Formula; Space group; Case; Method; Remark; Result
triclinic BaMg9Al3; P-1; neutral magnesium self-interstitial, 26-atom supercell, referenced to the pure elements; r2SCAN meta-GGA; -; defect formation enthalpy ΔHf 1.61 eV
Fe2Co3; P3m1; Al substituting for Fe (site 1 of 4), 25% Al; GGA-PBEsol; doubtful; "lattice parameter a 2.487 Å; length of lattice vector c 19.47 Å; average distance from the dopant site to its 12 nearest neighbors 2.473 Å; relative variation of the volume per atom 1.895 %"
BaMg2MnSe4; Cmcm; neutral Kr interstitial, 32-atom cell; rMS-RPBEl; -; "calculated widest gap in the density of states around EF 1.438 eV; calculated ε(lowest unoccupied) − ε(highest occupied) 1.438 eV"
TiO; P-62m; Ga substituting for Ti (6-fold site), 1 in 18; HSE06 hybrid DFT; -; density of states N(E) averaged over approximately EF ± 0.4 eV 0.103 states/eV per atom